Relaxed structures from a DFT study of P on As's site at the Ga core of the 30° Shockley partial in GaAs (F-43m)

They can include metastable forms and reference structures, such as a clean host or a free molecule. Learned potentials proposed many of the starting structures, and made any amorphous part.

The defect in the dipole's cell (As287Ga288P), relaxed in r2SCAN:
576
Lattice="21.4436 -19.6645 0.9696 20.3312 19.6645 -0.8532 0 0 16.0337" pbc="T T T"
As 12.493 9.412 -0.361
Ga 28.723 10.221 -0.288
As 17.195 6.135 -0.184
As 24.151 6.121 -0.152
Ga 19.517 6.942 -0.151
Ga 26.457 6.935 -0.206
As 19.489 9.395 -0.164
As 26.426 9.386 -0.21
Ga 14.827 10.224 -0.236
Ga 21.806 10.207 -0.158
As 14.852 12.687 -0.212
Ga 24.115 13.477 -0.151
As 21.913 2.851 -0.072
Ga 17.261 3.684 -0.118
Ga 24.218 3.669 -0.098
As 21.806 12.661 -0.123
Ga 17.186 13.49 -0.134
As 24.138 15.931 -0.076
Ga 22.026 0.399 0.045
As 17.252 15.945 -0.047
Ga 19.581 16.779 -0.021
As 12.969 -0.456 0.141
Ga 15.214 0.415 0.052
Ga 26.862 -2.857 0.237
Ga 12.987 -2.918 0.287
As 29.294 -6.935 0.401
As 31.643 -3.586 0.396
Ga 10.73 -6.307 0.469
Ga 31.622 -6.065 0.496
As 10.758 -3.897 0.476
As 8.392 -7.009 0.595
Ga 6.1 -2.901 0.72
Ga 33.998 -2.803 0.863
As 6.139 -0.426 0.859
Ga 3.901 0.443 0.966
As 41.212 -0.421 1.094
Ga 38.918 0.413 1.152
As 4.219 2.886 1.203
As 34.158 -0.361 1.254
Ga 6.58 3.688 1.267
As 6.635 6.146 1.368
Ga 34.488 3.737 1.495
As 34.527 6.182 1.531
Ga 8.981 6.932 1.556
Ga 11.327 10.257 1.617
As 11.427 2.811 1.682
As 32.188 2.991 1.673
As 13.688 6.134 1.721
Ga 29.91 6.991 1.669
As 29.892 9.431 1.692
As 9.582 -0.622 1.764
Ga 13.743 3.677 1.797
Ga 27.68 3.676 1.849
As 27.622 6.132 1.789
Ga 16.017 6.95 1.804
As 15.999 9.408 1.782
As 22.961 9.388 1.842
Ga 18.326 10.215 1.837
Ga 25.271 10.2 1.803
As 25.263 12.652 1.834
As 18.433 2.858 1.91
As 25.383 2.854 1.909
Ga 20.746 3.671 1.92
As 20.68 6.123 1.861
Ga 22.993 6.935 1.853
As 18.339 12.671 1.873
Ga 20.659 13.488 1.892
As 23.221 -0.42 2.047
As 30.04 -0.411 1.956
Ga 25.523 0.402 2.008
As 20.709 15.944 1.976
Ga 23.025 16.775 1.957
As 16.278 -0.415 2.113
Ga 11.765 0.397 2.075
Ga 18.576 0.409 2.069
As 18.726 -16.789 2.205
Ga 21.038 -15.958 2.173
As 21.104 -13.503 2.25
As 21.043 -3.685 2.19
Ga 16.409 -2.868 2.216
Ga 23.356 -2.871 2.192
Ga 16.496 -12.672 2.309
Ga 23.424 -12.684 2.26
As 16.501 -10.221 2.333
As 23.448 -10.228 2.288
Ga 18.81 -9.406 2.289
Ga 25.773 -9.414 2.332
As 18.789 -6.953 2.273
As 25.766 -6.957 2.306
Ga 21.101 -6.138 2.256
As 14.117 -3.704 2.306
As 28.051 -3.679 2.285
Ga 30.373 -2.823 2.322
Ga 14.156 -6.159 2.351
Ga 28.092 -6.135 2.378
Ga 9.557 -3.011 2.407
Ga 32.17 0.649 2.371
As 30.448 -10.256 2.484
Ga 11.876 -9.443 2.466
As 11.862 -7 2.495
As 32.792 -6.932 2.536
Ga 7.234 -6.202 2.614
As 7.251 -3.757 2.669
Ga 7.492 0.415 2.746
Ga 35.134 -6.147 2.756
As 35.189 -3.69 2.844
Ga 37.545 -2.89 2.936
As 2.827 -0.424 2.973
Ga 0.541 0.421 3.031
As 37.786 -0.437 3.143
Ga 35.504 0.368 3.228
As 7.795 2.829 3.259
As 35.615 2.855 3.455
Ga 10.169 3.589 3.608
As 10.163 6.074 3.594
Ga 33.38 6.984 3.557
As 12.494 9.408 3.649
Ga 31.083 3.844 3.688
As 31.051 6.259 3.678
Ga 12.492 6.934 3.699
Ga 28.738 10.22 3.717
As 14.926 2.856 3.845
As 28.841 2.859 3.841
As 17.188 6.129 3.825
Ga 26.466 6.946 3.799
As 19.489 9.395 3.843
As 26.433 9.397 3.797
Ga 14.826 10.224 3.776
As 14.845 12.686 3.806
As 21.918 2.853 3.933
Ga 17.253 3.674 3.894
Ga 24.221 3.669 3.908
As 24.16 6.123 3.854
Ga 19.512 6.94 3.858
Ga 21.807 10.21 3.85
As 21.816 12.667 3.884
Ga 17.178 13.49 3.881
Ga 24.13 13.487 3.856
As 24.18 15.946 3.929
Ga 22.063 0.402 4.042
Ga 28.913 0.379 3.981
As 17.233 15.945 3.973
Ga 19.561 16.775 3.994
As 19.768 -0.417 4.063
As 26.628 -0.423 4.058
Ga 15.057 0.411 4.087
As 22.181 -16.783 4.171
Ga 17.576 -15.964 4.228
Ga 24.51 -15.952 4.183
As 17.578 -3.69 4.217
As 24.531 -3.692 4.22
Ga 19.879 -2.869 4.185
As 12.732 -0.435 4.197
As 17.638 -13.505 4.297
As 24.582 -13.497 4.268
Ga 19.948 -12.684 4.263
Ga 26.914 -12.684 4.332
As 19.964 -10.227 4.291
Ga 15.349 -9.414 4.35
Ga 22.28 -9.411 4.289
As 15.328 -6.965 4.34
As 22.265 -6.956 4.27
Ga 17.631 -6.142 4.279
Ga 24.585 -6.145 4.295
Ga 12.94 -2.884 4.299
Ga 26.849 -2.867 4.254
As 13.05 -10.245 4.436
As 26.949 -10.222 4.351
As 29.298 -6.932 4.409
As 31.659 -3.583 4.401
Ga 29.284 -9.405 4.46
Ga 10.671 -6.144 4.487
Ga 31.628 -6.065 4.501
As 10.637 -3.663 4.5
As 8.384 -6.995 4.603
Ga 6.169 -2.902 4.721
As 6.412 -0.438 4.817
Ga 34.039 -2.843 4.855
Ga 4.084 0.417 4.937
Ga 32.257 0.646 4.856
As 41.149 -0.424 5.127
Ga 38.862 0.416 5.2
As 4.246 2.874 5.201
As 34.382 -0.429 5.268
Ga 6.594 3.678 5.26
As 6.645 6.14 5.365
Ga 34.51 3.749 5.482
As 34.535 6.19 5.542
As 32.228 2.971 5.636
Ga 8.986 6.932 5.558
Ga 11.327 10.259 5.625
As 11.384 2.787 5.714
As 13.676 6.116 5.734
Ga 29.904 7.001 5.709
As 29.89 9.439 5.714
Ga 13.723 3.653 5.815
Ga 27.671 3.681 5.828
As 27.617 6.137 5.798
Ga 16.009 6.94 5.814
As 15.996 9.399 5.792
As 22.96 9.386 5.849
Ga 18.324 10.209 5.845
Ga 25.27 10.196 5.813
As 25.257 12.646 5.848
As 30.245 -0.351 5.949
As 18.438 2.858 5.915
As 25.375 2.854 5.92
Ga 20.75 3.671 5.927
As 20.682 6.123 5.868
Ga 22.994 6.934 5.857
As 18.342 12.666 5.878
Ga 20.662 13.487 5.896
Ga 18.595 0.409 6.041
Ga 25.484 0.401 6.049
As 20.716 15.944 5.974
Ga 23.032 16.781 5.951
As 16.303 -0.42 6.06
As 23.194 -0.423 6.076
As 18.713 -16.786 6.219
Ga 21.029 -15.955 6.186
As 21.04 -3.687 6.205
Ga 16.411 -2.873 6.209
Ga 23.351 -2.873 6.205
As 21.1 -13.5 6.26
Ga 16.503 -12.668 6.317
Ga 23.419 -12.676 6.27
As 16.503 -10.218 6.347
As 23.449 -10.22 6.297
Ga 18.811 -9.405 6.301
Ga 25.776 -9.406 6.343
As 18.787 -6.952 6.287
As 25.775 -6.947 6.314
Ga 14.161 -6.163 6.345
Ga 21.099 -6.139 6.269
As 14.119 -3.71 6.284
As 28.076 -3.659 6.289
Ga 30.402 -2.784 6.321
Ga 11.625 0.386 6.271
Ga 11.878 -9.448 6.44
As 11.866 -7.006 6.436
Ga 28.104 -6.12 6.385
As 30.45 -10.257 6.49
As 32.789 -6.93 6.547
Ga 7.228 -6.216 6.633
Ga 9.523 -3.009 6.624
As 7.225 -3.775 6.714
Ga 35.129 -6.144 6.777
As 35.174 -3.686 6.88
As 2.866 -0.416 6.915
Ga 7.349 0.435 6.946
Ga 37.526 -2.878 6.958
Ga 0.574 0.421 6.993
As 37.707 -0.419 7.201
As 9.515 -0.615 7.254
Ga 35.413 0.442 7.335
As 7.757 2.855 7.287
As 35.599 2.899 7.48
Ga 10.147 3.607 7.63
As 10.154 6.086 7.605
Ga 33.373 6.989 7.567
Ga 31.087 3.722 7.676
As 31.071 6.176 7.677
Ga 12.488 6.938 7.708
As 12.494 9.412 7.657
Ga 28.724 10.22 7.73
As 28.814 2.884 7.84
As 17.195 6.135 7.833
Ga 26.458 6.934 7.811
As 26.427 9.386 7.807
Ga 14.828 10.223 7.786
As 14.852 12.685 7.816
Ga 29.004 0.44 7.915
As 14.948 2.854 7.851
As 21.914 2.851 7.945
Ga 17.261 3.684 7.898
Ga 24.219 3.669 7.919
As 24.152 6.121 7.864
Ga 19.517 6.942 7.865
As 19.489 9.395 7.853
Ga 21.806 10.207 7.858
As 21.806 12.662 7.893
Ga 17.187 13.49 7.885
Ga 24.115 13.477 7.866
As 24.137 15.931 7.94
As 26.703 -0.41 8.035
As 17.252 15.945 7.971
Ga 19.581 16.779 7.997
As 19.725 -0.415 8.082
Ga 15.214 0.415 8.069
Ga 22.028 0.399 8.063
As 22.19 -16.783 8.171
Ga 17.577 -15.959 8.246
Ga 24.519 -15.954 8.181
As 17.561 -3.685 8.228
As 24.542 -3.684 8.226
Ga 19.866 -2.867 8.195
As 12.969 -0.456 8.158
As 17.637 -13.502 8.309
As 24.586 -13.499 8.267
Ga 19.948 -12.682 8.274
Ga 26.92 -12.693 8.333
As 19.968 -10.226 8.3
Ga 22.284 -9.408 8.299
As 22.272 -6.953 8.279
Ga 17.619 -6.139 8.289
Ga 24.592 -6.138 8.302
Ga 12.988 -2.918 8.303
Ga 26.863 -2.858 8.255
As 13.029 -10.225 8.446
As 26.951 -10.229 8.357
Ga 15.337 -9.413 8.36
As 15.312 -6.96 8.351
As 29.294 -6.934 8.418
As 31.643 -3.582 8.414
Ga 29.283 -9.408 8.467
Ga 10.73 -6.307 8.485
Ga 31.623 -6.063 8.512
As 10.758 -3.897 8.492
As 8.393 -7.01 8.612
Ga 6.1 -2.901 8.736
Ga 34.001 -2.807 8.881
As 6.139 -0.426 8.875
Ga 3.901 0.444 8.982
As 41.215 -0.422 9.119
Ga 38.922 0.412 9.182
As 4.219 2.886 9.22
As 34.172 -0.369 9.306
Ga 6.58 3.689 9.283
As 6.636 6.147 9.385
Ga 34.489 3.738 9.525
As 34.527 6.182 9.553
Ga 8.981 6.934 9.573
Ga 11.328 10.26 9.635
As 11.427 2.811 9.699
As 32.19 2.987 9.694
As 13.689 6.133 9.738
Ga 29.91 6.99 9.689
As 29.892 9.431 9.711
As 9.582 -0.622 9.78
Ga 13.743 3.677 9.814
As 27.622 6.132 9.807
Ga 16.017 6.949 9.822
As 16 9.406 9.802
Ga 25.271 10.2 9.82
As 18.433 2.858 9.927
As 25.383 2.854 9.928
Ga 20.746 3.671 9.937
Ga 27.681 3.676 9.867
As 20.68 6.123 9.878
Ga 22.993 6.935 9.869
As 22.962 9.388 9.859
Ga 18.327 10.214 9.854
As 18.34 12.67 9.891
As 25.263 12.652 9.851
Ga 20.66 13.487 9.909
As 30.048 -0.405 9.976
Ga 25.525 0.402 10.029
As 20.71 15.943 9.992
Ga 23.026 16.775 9.974
As 16.277 -0.415 10.13
As 23.223 -0.42 10.066
Ga 11.765 0.397 10.091
Ga 18.576 0.409 10.086
As 18.727 -16.789 10.225
Ga 21.039 -15.958 10.192
As 21.044 -3.685 10.207
Ga 16.409 -2.868 10.233
Ga 23.356 -2.87 10.209
As 21.105 -13.503 10.267
Ga 16.497 -12.672 10.328
Ga 23.425 -12.683 10.278
As 23.449 -10.227 10.306
Ga 18.81 -9.406 10.307
Ga 25.774 -9.412 10.349
As 18.789 -6.953 10.29
As 25.768 -6.955 10.323
Ga 21.101 -6.138 10.274
As 14.116 -3.704 10.323
As 28.055 -3.676 10.303
Ga 30.377 -2.816 10.343
As 16.502 -10.221 10.351
Ga 14.156 -6.159 10.368
Ga 28.094 -6.131 10.395
Ga 9.556 -3.011 10.424
Ga 32.18 0.646 10.394
As 30.45 -10.254 10.501
Ga 11.876 -9.443 10.482
As 11.862 -7 10.511
As 32.794 -6.927 10.553
Ga 7.234 -6.202 10.631
As 7.251 -3.757 10.685
Ga 35.133 -6.136 10.781
Ga 7.493 0.415 10.762
As 35.187 -3.674 10.873
Ga 37.547 -2.889 10.954
As 2.832 -0.425 10.991
Ga 0.548 0.421 11.052
As 37.776 -0.436 11.172
Ga 35.485 0.35 11.305
As 7.795 2.829 11.275
As 35.611 2.846 11.485
Ga 10.169 3.589 11.625
As 10.163 6.075 11.61
Ga 33.378 6.987 11.575
Ga 31.087 3.837 11.71
As 31.052 6.253 11.697
Ga 12.492 6.935 11.716
As 12.494 9.409 11.666
Ga 28.737 10.221 11.734
As 17.189 6.128 11.842
Ga 26.465 6.946 11.816
As 26.432 9.398 11.814
Ga 14.826 10.225 11.794
As 14.847 12.688 11.823
As 14.926 2.856 11.862
As 28.842 2.86 11.86
Ga 17.253 3.673 11.911
Ga 24.22 3.67 11.925
As 24.159 6.124 11.871
Ga 19.512 6.939 11.875
As 19.49 9.394 11.86
Ga 21.808 10.21 11.867
As 21.817 12.667 11.901
Ga 17.181 13.489 11.898
Ga 24.131 13.486 11.873
As 24.181 15.946 11.946
Ga 28.925 0.381 12.005
As 21.918 2.853 11.95
As 17.236 15.944 11.99
Ga 19.563 16.774 12.011
As 19.767 -0.417 12.08
As 26.637 -0.421 12.078
Ga 15.057 0.411 12.103
Ga 22.062 0.403 12.059
As 22.184 -16.782 12.189
Ga 17.574 -15.97 12.249
Ga 24.512 -15.951 12.2
As 17.577 -3.69 12.234
As 24.532 -3.691 12.237
Ga 19.879 -2.869 12.202
As 12.732 -0.435 12.214
As 17.636 -13.509 12.315
As 24.584 -13.496 12.285
Ga 19.946 -12.686 12.28
Ga 26.916 -12.681 12.348
As 19.964 -10.228 12.308
Ga 22.28 -9.411 12.306
As 22.265 -6.956 12.287
Ga 17.631 -6.142 12.296
Ga 24.586 -6.144 12.312
Ga 12.94 -2.884 12.316
Ga 26.851 -2.865 12.271
As 26.952 -10.219 12.368
Ga 15.349 -9.413 12.367
As 15.327 -6.964 12.357
As 29.305 -6.923 12.425
As 31.676 -3.561 12.42
As 13.049 -10.242 12.453
Ga 29.287 -9.398 12.477
Ga 10.671 -6.143 12.503
Ga 31.638 -6.049 12.518
As 10.637 -3.663 12.516
As 8.384 -6.995 12.62
Ga 6.17 -2.902 12.738
As 6.415 -0.438 12.833
Ga 34.054 -2.77 12.882
Ga 32.307 0.623 12.878
Ga 4.088 0.417 12.954
As 41.154 -0.426 13.144
Ga 38.867 0.412 13.218
As 4.248 2.874 13.218
P 34.375 -0.419 13.271
Ga 6.596 3.679 13.277
As 6.647 6.141 13.381
Ga 34.51 3.759 13.502
As 34.533 6.197 13.56
Ga 8.986 6.934 13.574
Ga 11.328 10.262 13.641
As 11.385 2.787 13.73
As 32.237 2.957 13.653
Ga 29.904 7.002 13.725
As 29.89 9.439 13.73
Ga 13.723 3.652 13.832
Ga 27.671 3.682 13.845
As 13.677 6.116 13.751
As 27.617 6.137 13.815
Ga 16.009 6.939 13.83
As 15.997 9.398 13.807
Ga 25.27 10.196 13.83
As 18.438 2.858 13.933
As 25.375 2.854 13.936
Ga 20.75 3.671 13.944
As 20.682 6.123 13.885
Ga 22.994 6.934 13.874
As 22.96 9.386 13.867
Ga 18.325 10.209 13.862
As 25.257 12.646 13.866
As 18.343 12.665 13.895
Ga 20.663 13.486 13.913
As 30.268 -0.349 13.969
As 20.718 15.942 13.991
Ga 23.033 16.781 13.968
As 16.302 -0.42 14.077
As 23.194 -0.423 14.092
Ga 18.594 0.409 14.058
Ga 25.485 0.401 14.065
As 18.717 -16.79 14.237
Ga 21.031 -15.955 14.203
As 21.04 -3.687 14.221
Ga 16.411 -2.873 14.226
Ga 23.351 -2.873 14.221
As 21.1 -13.5 14.277
Ga 16.503 -12.667 14.334
Ga 23.42 -12.676 14.287
As 23.45 -10.22 14.314
Ga 18.811 -9.405 14.318
As 18.787 -6.952 14.304
As 25.777 -6.946 14.331
Ga 21.099 -6.139 14.286
As 14.119 -3.709 14.301
As 28.077 -3.657 14.306
Ga 30.403 -2.782 14.337
Ga 11.625 0.386 14.288
As 16.503 -10.217 14.363
Ga 25.777 -9.405 14.359
Ga 14.161 -6.162 14.362
Ga 28.106 -6.118 14.401
As 30.451 -10.254 14.506
Ga 11.876 -9.446 14.457
As 11.865 -7.004 14.452
As 32.79 -6.926 14.563
Ga 7.228 -6.215 14.65
Ga 9.523 -3.009 14.641
As 7.225 -3.774 14.731
Ga 35.126 -6.131 14.786
As 35.174 -3.668 14.892
As 2.87 -0.417 14.931
Ga 37.53 -2.875 14.974
Ga 0.58 0.421 15.008
Ga 7.35 0.436 14.964
As 37.689 -0.417 15.206
As 9.515 -0.615 15.272
Ga 35.375 0.417 15.28
As 7.757 2.855 15.304
As 35.594 2.88 15.485
Ga 10.147 3.607 15.647
As 10.154 6.086 15.621
Ga 33.371 6.993 15.583
Ga 31.089 3.72 15.687
As 31.071 6.174 15.691
Ga 12.488 6.938 15.724
Ga 29.008 0.439 15.928
As 14.948 2.854 15.868
As 28.815 2.883 15.855
As 26.705 -0.41 16.048
As 19.724 -0.415 16.098
As 22.192 -16.784 16.188
Ga 24.52 -15.954 16.198
As 17.561 -3.685 16.245
As 24.542 -3.684 16.243
Ga 19.866 -2.867 16.211
Ga 17.571 -15.967 16.259
As 17.635 -13.507 16.325
As 24.586 -13.499 16.284
Ga 19.946 -12.685 16.29
Ga 26.921 -12.693 16.35
As 19.967 -10.228 16.317
Ga 22.283 -9.409 16.315
As 22.271 -6.954 16.295
Ga 17.619 -6.139 16.306
Ga 24.592 -6.139 16.318
As 26.951 -10.229 16.374
Ga 15.337 -9.412 16.376
As 15.312 -6.96 16.368
As 13.028 -10.222 16.462
Ga 29.283 -9.409 16.484
